Computed values

We ran derived from r²SCAN and from AFQMC on cohesion (with the RPA's size correction) on scandium oxide (R$\bar{3}$c, No. 167) and found that its E$_{coh}$/V (AFQMC) is 0.607 eV/Å³.